First-principles data

HSE predicts that LaBaS2F (space group P4/nmm) ((100) in-plane biaxial strain of -0.5%) has a minimum optical phonon frequency ω_min at the Γ point (imaginary modes negative) of 11.92 cm⁻¹. GGA-PBEsol gives the lutetium scandium tungsten oxide Lu5ScWO12 (space group P1) a G_H of 74.72 GPa, an aggregate Young's modulus Y (VRH) of 194.5 GPa, a VRH Poisson's ratio of 0.302, an aggregate compressional wave velocity V_P of 5.367 km s⁻¹ and a speed of sound (shear waves, polycrystal) of 2.861 km s⁻¹.